[DFT-r2SCAN] amorphous In-Ga-Zn-O (In:Ga:Zn = 1:1:2), Ga atom (bonded to 4 O; 2.64 Å from the defect) at an O vacancy holding one H (charge +1; as H on metal; the missing O was bonded to 1 Ga and 2 Zn; nearest metals Zn at 1.7 Å, Zn at 1.8 Å, Ga at 2.6 Å, Zn at 3.1 Å and Ga at 3.2 Å) (remark: such values missed their lab check; a learned potential made the glass): ⁷¹Ga C_Q = 22.0 MHz, quadrupolar asymmetry = 0.51
[transition-state theory on HSE06-D3(BJ)//r2SCAN+rVV10] amorphous MoO₃ with 4.1 OH/nm² (model of the native oxide on Mo), reaction MoO2Cl2 → MoO2Cl* + Cl*, 1.46 nm² supercell, gas pressure 10 Pa (remark: r2SCAN+rVV10 missed its lab check on sticking probabilities; a lower path may exist; from a constrained structure, not a true saddle; one patch of a glass that a learned potential made; the product can fall back, so it assumes a further step that takes 1 s; the product isn't quite the equation's; with estimated vibrations): log10 of net reaction events per site per second at 150 °C, disregarding competing reactions = -9.8, log10 of net reaction events per site per second at 250 °C, disregarding competing reactions = -10.6, log10 of net reaction events per site per second at 350 °C, disregarding competing reactions = -11.0, log10 of net reaction events per site per second at 450 °C, disregarding competing reactions = -11.4
[DFT-r2SCAN] amorphous In-Zn oxide (In:Zn = 1:2), H atom (neighbours Zn at 1.72 Å (which has 3 O), Zn at 1.98 Å (4 O), In at 2.06 Å (4 O); nearest O at 2.67 and 2.74 Å) at an O vacancy holding one H (charge -1; as H on metal; the missing O was bonded to 1 In and 2 Zn; nearest metals Zn at 1.8 Å, Zn at 2.0 Å, In at 2.2 Å, In at 3.2 Å and Zn at 3.3 Å) (remark: such values missed their lab check, which had only other elements; a learned potential made the glass; it may ionize in a larger cell; metals trap two of the electrons, and in HSE06 such forms are almost never as stable as charge +1; the sign means little, as η is near 1): C_Q(²H) = -0.037 MHz, quadrupolar asymmetry = 1
[HSE06 on r2SCAN geometries] amorphous In-Ga-Zn-O (In:Ga:Zn = 1:3:6), Zn atom (bonded to 4 O; 3.11 Å from the defect) at an O vacancy holding one H (charge +1; as H on metal; the missing O was bonded to 2 Ga and 1 Zn; nearest metals Ga at 1.8 Å, Zn at 2.3 Å, Ga at 2.3 Å, Zn at 3.1 Å and Ga at 3.1 Å) (remark: such values missed their lab check; a learned potential made the glass): ⁶⁷Zn NMR quadrupolar coupling parameter C_Q = -23.2 MHz
[DFT-r2SCAN] complex of a regular Si–Si bond and added F close to the Si(001)–SiO₂ interface (structural model 3), 1.6 Å from interface 1 on the Si side (remark: one site in one model; the passivant doesn't stay bonded at the defect; the defect moves or rebonds away from this site; not checked against measurements): energy released on binding a free F atom, with the defect in charge state +1 both before and after = 5.71 eV, energy released on binding a free F atom, with the defect in charge state 0 both before and after = 4.57 eV, binding energy Eb with respect to a free F atom (EF at the Si VBM, Eb > 0 if bound) = 4.57 eV, binding energy Eb with respect to a free F atom (EF at Si mid-gap, Eb > 0 if bound) = 4.57 eV, dissociation energy to release a free F atom with the Fermi level at the CBM of Si (positive if bound) = 4.57 eV
[ωB97M-V/SMD//B3LYP-D4 with 12 explicit outer waters] aqueous [Mg(SO4)(H2O)5], octahedral, singlet, ligand bound by 1 sulfuryl O; ligand, in any protonation state: sulfate: net IAO charge on the outer-sphere waters = 0.12 e
[PBEsol + Boltzmann transport with a constant relaxation time] CsCl-type LiAg, geometry optimized at the r²SCAN level (remark: the same calculation in r2SCAN missed its lab check on Hall coefficients for a constant mean free path): ordinary RH (295 K, B → 0) = -0.666 ×10⁻¹⁰ m³/C
[r2SCAN+rVV10] single Co atom adsorbed on Ir(111): closest Ir separation at the diffusion saddle point (lowest-barrier hop) = 2.39 Å, adatom height at the transition state of the easiest hop, relative to the clean surface's outermost atom = 1.93 Å, net Bader charge at the saddle point of the lowest-energy hopping path = 0.49 e, unsigned Hirshfeld spin moment of the adatom in the transition state for the easiest hop = 2.27 μB
[DFT-r2SCAN] N-for-O substitution in amorphous Ga-Zn oxide with 2 Ga to every 1 Zn, O site originally coordinated by two Ga at 1.84 and 1.88 Å and one Zn at 1.96 Å (remark: a learned potential made the glass; not checked against measurements, and a related check on crystals missed; a single hole may be bound too weakly; one site in one model): (+1/0) CTL below the CBM = 1.43 eV, (0/-1) CTL below the CBM = 1.38 eV, (+1/0) CTL above the VBM = 0.22 eV, (0/-1) CTL above the VBM = 0.28 eV
[DFT-PBEsol] SiO₂(101) (α-cristobalite, 4.9 single silanols/nm²), band of the antisymmetric Si-O stretch of O bonded to C and Si (mixed with the skeletal bend at Si bonded to C and three O; one mode per cell) at the reacting site after the step O-H* + Si(nPr)(OMe)3 → O-Si(nPr)(OMe)2* + MeOH, lateral cell size 1.6 nm² (remark: the product may have lower forms): average length of the stretching bonds = 1.655 Å
[rev-vdW-DF2] NiH(tmeda)Cl adsorbed on Ni(111), tmeda: tetramethylethylenediamine (remark: some starts fell apart, so it may be short-lived): intra-adsorbate Ni–Cl bond length = 2.55 Å, intra-adsorbate Ni–H bond length = 1.67 Å
[r2SCAN-D4//ωB97X-D3(BJ)] unimolecular decomposition of GaF₃(C₂H₄)(g) to GaF₂(C₂H₄)(g) and F(g) (remark: not checked against measurements): bond dissociation energy D_0 = 5.08 eV
[r2SCAN+rVV10] bare (110) face of tungsten, reaction MoCl5 → MoCl4* + Cl* at a full inhibitor layer of pentanenitrile (bound by BuCN → C5H8N* + ½ H2; 2.7 per nm²), lateral cell area: 1.48 nm² (remark: an unconfirmed saddle; the inhibitors move aside, over an unknown barrier): q_Bader of the reacting Mo atom at the transition state = 1.48 e, q_Bader of the reacting Cl atom at the transition state = -0.63 e
[r2SCAN-D4//ωB97X-D3(BJ)] gaseous IrI4, name: iridium tetraiodide (remark: not checked against measurements; probably a little low, as the bonds to iodine come out too short): electron affinity (vertical) = 3.02 eV
[r2SCAN+rVV10] Cu₂O(100) surface bearing 5.6 bridging OH groups per nm², representing the native oxide of copper, reaction O-H* + RuO4 → O* and (RuO4·H)*, lateral cell area: 1.43 nm² (remark: not checked against measurements; its electronic state is in doubt): energy of the adsorbed products relative to the separated reactants = -1.76 eV
[PBEsol + Boltzmann transport] rock-salt LuS (remark: the same calculation in r2SCAN missed its lab check; the mean free path is too short for Boltzmann transport to be reliable): resistivity due to electron-phonon scattering at 295 K = 19.1 uOhm cm, resistivity due to electron-phonon scattering at 373 K = 24.4 uOhm cm, resistivity due to electron-phonon scattering at 673 K = 44.2 uOhm cm
[rev-vdW-DF2//r2SCAN+rVV10] HBr adsorbed on OH-terminated amorphous InGaZnO₄ (6.9 OH nm⁻²), adsorbed without dissociation, 0.86/nm² (remark: not checked against measurements; one small patch, and a learned potential made the glass; the surface is metastable, as it has a lower form; at best metastable, as a reacted form is lower in r2SCAN+rVV10): adsorption energy E_ads (negative = exothermic) = -0.42 eV
[PBE0-D3(BJ)/SMD//B3LYP-D4] aqueous cleavage of the Al-O bond of [Al(OH)3-OSi(OH)3]⁻ (a cluster model of a silicate of Al) by H2O2 (keeping its O-O bond), 3 extra explicit H2O, [etchant] = 1 M, incoming ligand coordinates to the metal first (remark: this method missed its lab check; the change with temperature is unreliable; the metal has fewer neighbors than in many solids, so may react far more easily than its film; the metal may hold too few waters; ωB97M-V's barriers on metals are below measured ones; forms with a further bridge, which can be much lower, were left out): common logarithm of the transition-state theory (TST) rate per bond per second in 1 molar etchant at 80 °C = 1.4
[ωB97M-V//ωB97X-D3(BJ)] gas-phase dissociation ZnEtCl → ZnCl + C2H5 (remark: not checked against measurements): bond dissociation energy D_0 = 2.95 eV
[r2SCAN+rVV10] (Zn, Ti) co-doped layered hexagonal GaN with 8.33% Zn and 8.33% Ti on the cation sites, layers held flat, cell and ions relaxed to zero stress, single Ga₄₀Zn₄Ti₄N₄₈ SQS cell (remark: not checked against measurements): unit-cell edge length a = 3.320 Å, lattice constant c = 4.669 Å
[r2SCAN+rVV10] (0001) surface of rhenium carrying 5.7 Cl per nm² on the terrace, etch step *ReCl2 + *Cl → ReCl3(g) (the Re is an adatom, and takes Cl from the terrace), lateral cell area of 1.05 nm² (remark: not checked against measurements): activation energy barrier = 1.01 eV, reverse activation energy from the adsorbed products = 0.37 eV
[r2SCAN+rVV10 with PBEsol's Born charges and ε∞] rutile-phase TiO₂ containing 2 Al in place of Ti and 1 vacant O site per 16 formula units, lowest arrangement found, (101) film strained 50% of the way to the lattice of RuO2, space group P1, the ideal rutile cell's axes, single domain at 0 K and fixed strain (remark: this method missed its lab check; the rutile cell can't hold a distortion that may lower it; for one orientation of the dopants; the cell is polar, so this may be a frozen ferroelectric's response; r2SCAN+rVV10 missed a lab check of how strain shifts anatase's soft mode; undoped rutile TiO2 comes out much too soft): out-of-plane induced polarization at 1 MV/cm (softer sense) = 16.71 μC/cm², out-of-plane energy storage density at 1 MV/cm (softer polarity) = 6.34 J/cm³
[RPBE] boundary self-diffusion in fcc Al along the Σ5 (210)[001] STGB (remark: the same calculation in r2SCAN missed its lab check; may depend on the cell's width): activation energy difference relative to bulk diffusion, along the easiest direction = -0.76 eV
[DFT-HSE06] ZB GaAs, migration of the magnesium interstitial, path: the lowest for long-range travel, charge +2: diffusion barrier = 0.86 eV
[rev-vdW-DF2] iron atom replacing platinum in a free-standing 1T-PtSe₂ monolayer: thermodynamically stable charge state with the Fermi level at mid-gap = 0.00 e
[ωB97X-D3(BJ)] gaseous BMe2(OCH2CF3), name: dimethyl(2,2,2-trifluoroethoxy)borane: minimum center–ligand bond length r(B–C) = 1.572 Å, maximum centre-to-ligand B–C distance = 1.582 Å, B–O distance = 1.377 Å, C–B–C valence angle = 122 degrees, minimum bond angle θ(C–B–O) = 116 degrees, maximum bond angle θ(C-B-O) = 122 degrees
[rev-vdW-DF2] Al(C₂H₅)F surface species on an Al₃Ti(110) slab with aluminum termination: intra-adsorbate Al–F bond length = 1.89 Å
[ωB97M-V/C-PCM//B3LYP-D4 with no outer waters] solution-phase equilibrium H₃SiO₄⁻ + [Al(H₃SiO₄)(H₂O)₅]²⁺ ⇌ [Al(H₃SiO₄)₂(H₂O)₄]⁺ + H₂O (solvent: water), ligand, in any protonation state: silicate (remark: the same calculation in ωB97M-V/SMD missed its lab check): log10 of the stability constant at 25 °C = 25.7
[rev-vdW-DF2] substitutional Ti at a top-layer Ru site of Al/Ru-terminated RuAl(110) (remark: this method missed its lab check on pure metals): substitution energy E_sub (Ti on the Ru site, elemental solid reference states) = -0.76 eV, segregation energy E_seg with respect to the same type of site at a depth of 4.2 Å (negative if this site is favoured) = -0.69 eV
[transition-state theory on rev-vdW-DF2//r2SCAN+rVV10] Si(100)-(2×1), with one H on each dimer atom, reaction Ru(tmm)(CO)3 → Ru(tmm)(CO)2* + CO (Ru(tmm)(CO)3 = tricarbonyl(trimethylenemethane)ruthenium), 1.18 nm² cell, gas at 10 Pa (remark: this method missed its lab check on sticking probabilities; with estimated vibrations): Arrhenius activation energy of the reaction from the adsorbed state at 250 °C = 1.63 eV, decadic logarithm of the rate coefficient in s⁻¹ for reaction out of the adsorbed state at 250 °C = -2.0, log10 of the reverse rate constant in s⁻¹ at 250 °C = 3.8, log10 of the reactive sticking coefficient at 250 °C = -16.6
[PBE0-D3(BJ)//ωB97X-D3(BJ)] the gas-phase dissociative ionization e⁻ + SiH3(NSi2H6) → SiH3 + NSi2H6⁺ (rearranged) + 2 e⁻ (remark: not checked against measurements): thermochemical onset at 0 K = 10.31 eV
[DFT-r2SCAN] diffusion of the Ni self-interstitial along the Σ11 (113)[1-10] symmetric tilt grain boundary in fluorite NiSi2 (remark: not checked against measurements; the defect's lowest form includes an antisite, and might come apart): migration energy barrier in the [1-10] direction = 0.67 eV